First-principles data

[LDA] tetragonal AlZrZn₂ (P4/mmm): density of electronic states g(E) within roughly 0.2 eV on either side of the Fermi level = 0.468 states/eV per atom, average electron speed at the Fermi level = 5.852 10⁵ m/s
[optB88-vdW] tetragonal MnZnSn (P4/nmm), using the MnZnGe cell parameters: density of electronic states g(E) within roughly 0.2 eV on either side of the Fermi level = 0.587 states/eV per atom, near-EF spin polarization = -39.08 %, maximum site-projected spin moment = 2.190 μB